Calculated properties

Calculations on Nb3Al3Si2C4 [P-3m1] with DFT-PBEsol yield a mean density of states in a window of roughly ±0.4 eV centred on E<sub>F</sub> of 0.327 states/eV per atom, a Voigt–Reuss–Hill shear modulus of 79.25 GPa, a Young's modulus E in the Hill approximation of 207.6 GPa, a C<sub>11</sub> of 343.9 GPa, a C<sub>12</sub> of 104.4 GPa and a C<sub>13</sub> of 105.3 GPa.